DFT results

Compound  Symmetry  Case  Functional  Remark  Electron affinity (EA) [eV]
KLiTlSb  R3m  (11-20) surface, 7.1 Å film  HSE06  -  3.1
orthorhombic ZnHg₂S₃ (100)  Cmc2₁  6.0-Å-thick slab  r2SCAN  -  4.1
trigonal GaCaLiF₆ (112̄0)  P312  10.2-Å-thick slab  sX-LDA  -  3.1
CaMnCl4  -  sheet  r2SCAN  -  3.7
rhombohedral CaTiO₃ (calcium titanium oxide)  R3̄  (101̄1) surface plane, 13.1-Å-thick slab  r2SCAN  -  1.3
TiSnS3Se  Cm  sheet, 2 layers  r2SCAN  doubtful  6.4
WTiO4  P21  (001) surface, 5.1 Å film  r²SCAN+rVV10  -  5.8
ZrS2Br2  -  neutral S-on-Br antisite in a sheet, 30-atom cell  HISS  doubtful  5.7
orthorhombic BaSbO₂Cl (100)  Cmcm  5.8-Å-thick slab  sX-LDA  -  4.0
orthorhombic NaH₃O₂  Pbca  free-standing 2D crystal, number of layers: 1  MS1  -  1.0
Hg3ZnSe4  I-42m  (100) surface, 6.0 Å film  PBEsol  -  4.7
monoclinic PtHfS₃Se  Pm  free-standing 2D crystal, layer count 2  r²SCAN+D3(BJ)  doubtful  5.5
VPt2SSe5  -  sheet  HISS  doubtful  4.8
MgNd2TiO6  P21/c  (010) surface, 5.6 Å film  PBEsol  -  3.5
monoclinic MgSe₂ (100)  C2/m  9.2-Å-thick slab  HISS+SOC  -  5.1
monoclinic CdAg₂SiS₃Se (010)  Cm  3.9-Å-thick slab  WC  -  3.5